Simulation summary

compound, symmetry, method, remark, net magnetic moment μ [μ_B/atom]
tetragonal Li2MnN2, "P42/nmc, No. 137", r2SCAN meta-GGA, the magnetic order is undecided, 0.00
triclinic IrN2O7, "P1, No. 1", r2SCAN+rVV10, -, 0.00